Relaxed structures from a DFT study of a free-standing 1.58 nm diameter [110] nanowire of NbP (I41md); 58 atoms per repeat

They can include metastable forms, forms that only their symmetry keeps from distorting, and reference structures, such as a clean host or a free molecule. Many lattices were held, and may come from another functional.

A wire (29 Nb and 29 P atoms), relaxed in PBEsol:
58
Lattice="4.7377 0 0 0 26.6 0 0 -13.3 23.0363" pbc="T F F"
P 1.237 4.252 5.441
P 3.553 6.65 5.421
P 1.132 9.048 5.441
P 3.604 1.489 6.273
Nb 1.184 6.65 6.313
P 3.503 11.811 6.273
Nb 1.262 2.072 6.438
Nb 3.597 4.254 6.382
Nb 3.51 9.046 6.382
Nb 1.106 11.228 6.438
P 0.025 5.477 8.217
P 2.344 7.823 8.217
P 0.105 0.702 8.272
P 2.423 3.211 8.293
P 4.683 10.089 8.293
P 2.264 12.598 8.272
Nb 2.476 0.888 9.14
Nb 4.631 12.412 9.14
Nb 0.072 3.123 9.161
Nb 2.393 5.506 9.184
Nb 4.713 7.794 9.184
Nb 2.297 10.177 9.161
P 3.697 -0.426 10.909
P 3.409 13.726 10.909
P 1.309 1.973 11.032
P 3.597 4.292 11.047
P 3.509 9.008 11.047
P 1.06 11.327 11.032
P 1.184 6.65 11.061
Nb 1.354 -0.252 11.853
Nb 1.015 13.552 11.853
Nb 3.654 1.909 11.96
Nb 1.231 4.307 11.953
Nb 3.553 6.65 11.973
Nb 1.138 8.993 11.953
Nb 3.452 11.391 11.96
P 0.079 3.171 13.841
P 2.29 10.129 13.841
P 2.358 0.608 13.917
P 2.393 5.459 13.859
P 4.714 7.841 13.859
P 0.01 12.692 13.917
Nb 0.075 0.962 14.76
Nb 2.446 3.085 14.804
Nb 0.022 5.499 14.775
Nb 2.347 7.801 14.775
Nb 4.66 10.215 14.804
Nb 2.293 12.338 14.76
P 1.198 4.336 16.706
P 3.553 6.65 16.672
P 1.171 8.964 16.706
P 3.474 1.714 16.944
P 3.633 11.586 16.944
Nb 1.111 1.949 16.999
Nb 1.258 11.351 16.999
Nb 3.575 4.229 17.412
Nb 3.532 9.071 17.411
Nb 1.184 6.65 17.471

A wire (29 Nb and 29 P atoms), relaxed in r2SCAN:
58
Lattice="4.7377 0 0 0 26.6 0 0 -13.3 23.0363" pbc="T F F"
P 1.236 4.235 5.324
P 3.553 6.65 5.305
P 1.133 9.065 5.324
P 3.6 1.451 6.085
P 3.507 11.849 6.085
Nb 1.185 6.65 6.233
Nb 1.267 2.054 6.342
Nb 3.596 4.246 6.303
Nb 3.511 9.054 6.303
Nb 1.102 11.246 6.342
P 0.11 0.696 8.173
P 2.431 3.188 8.229
P 0.026 5.475 8.162
P 2.343 7.825 8.162
P 4.676 10.112 8.229
P 2.259 12.604 8.173
Nb 2.468 0.855 9.115
Nb 0.073 3.109 9.127
Nb 2.297 10.191 9.127
Nb 4.639 12.445 9.115
Nb 2.395 5.494 9.155
Nb 4.712 7.806 9.155
P 3.661 -0.484 10.895
P 3.446 13.785 10.895
P 1.311 1.95 11.016
P 3.599 4.28 11.044
P 3.508 9.02 11.044
P 1.058 11.35 11.016
P 1.185 6.65 11.056
Nb 1.337 -0.277 11.859
Nb 1.032 13.577 11.859
Nb 3.652 1.87 11.966
Nb 1.233 4.291 11.979
Nb 3.553 6.65 12.001
Nb 1.136 9.009 11.979
Nb 3.455 11.43 11.966
P 0.073 3.14 13.881
P 2.391 5.454 13.909
P 4.716 7.846 13.909
P 2.296 10.16 13.881
P 2.336 0.54 13.968
P 0.033 12.76 13.968
Nb 0.06 0.922 14.812
Nb 0.023 5.484 14.847
Nb 2.346 7.816 14.847
Nb 2.309 12.378 14.813
Nb 2.438 3.062 14.888
Nb 4.668 10.238 14.888
P 1.159 4.3 16.832
P 3.553 6.65 16.767
P 1.21 9 16.831
P 3.478 1.634 17.106
Nb 1.11 1.894 17.079
Nb 1.257 11.406 17.079
P 3.627 11.666 17.106
Nb 3.539 4.187 17.483
Nb 1.185 6.65 17.534
Nb 3.567 9.113 17.482

A wire (29 Nb and 29 P atoms, net moment 6.4 μB), relaxed in r2SCAN:
58
Lattice="4.7377 0 0 0 26.6 0 0 -13.3 23.0363" pbc="T F F"
P 1.231 4.238 5.322
P 3.553 6.65 5.301
P 1.138 9.062 5.322
P 3.594 1.454 6.079
P 3.513 11.846 6.079
Nb 1.184 6.65 6.232
Nb 1.261 2.056 6.34
Nb 3.591 4.247 6.302
Nb 3.516 9.053 6.302
Nb 1.108 11.244 6.34
P 0.102 0.7 8.171
P 2.424 3.191 8.228
P 0.023 5.476 8.161
P 2.346 7.824 8.161
P 4.683 10.109 8.228
P 2.267 12.6 8.171
Nb 2.459 0.859 9.113
Nb 0.065 3.112 9.126
Nb 2.304 10.188 9.127
Nb 4.648 12.441 9.113
Nb 2.392 5.495 9.157
Nb 4.715 7.805 9.157
P 3.661 -0.483 10.884
P 3.446 13.783 10.884
P 1.298 1.951 11.015
P 3.588 4.282 11.048
P 3.518 9.018 11.048
P 1.071 11.349 11.015
P 1.184 6.65 11.062
Nb 1.338 -0.283 11.847
Nb 1.031 13.583 11.847
Nb 3.637 1.874 11.967
Nb 1.222 4.291 11.986
Nb 3.553 6.65 12.011
Nb 1.147 9.009 11.986
Nb 3.47 11.426 11.967
P 0.048 3.135 13.885
P 2.383 5.458 13.92
P 4.723 7.842 13.92
P 2.321 10.165 13.885
P 2.336 0.554 13.953
P 0.033 12.746 13.953
Nb 0.052 0.907 14.816
Nb 2.317 12.393 14.816
Nb 2.412 3.056 14.861
Nb 0.008 5.48 14.868
Nb 2.361 7.82 14.868
Nb 4.694 10.244 14.861
P 1.185 4.296 16.819
P 3.553 6.65 16.827
P 1.184 9.004 16.819
P 3.488 1.622 17.054
Nb 1.125 1.891 17.096
Nb 1.243 11.409 17.096
P 3.618 11.678 17.054
Nb 3.552 4.191 17.493
Nb 3.554 9.109 17.493
Nb 1.184 6.65 17.594
